First-principles data

substitutional gallium (Ga_Al) near the interface in an amorphous Al2O3-on-In3GaZn2O8 stack, both layers amorphous, at a depth of 1.7 Å in amorphous Al2O3 from interface 1, 4-fold coordinated by O
functional: HISS
remark: one site in one model; shallow levels aren't counted
q for E_VBM ≤ E_F ≤ E_CBM in a-In3GaZn2O8: 0.00 e

Si on Hf's site near the interface of amorphous HfO2 on amorphous In3GaZn2O8, 6.2 Å into the amorphous HfO2 from interface 1, at a site bonded to 6 O
functional: HSE06 hybrid DFT
remark: one site in one model; shallow levels aren't counted
q for E_VBM ≤ E_F ≤ E_CBM in a-In3GaZn2O8: 0.00 e